Crystal  Symmetry  System  Theory  Relative enthalpy ΔH vs. the body-centered cubic structure [meV atom⁻¹]
Al  Fm-3m  at 5 GPa  EAM (force field)  -54.15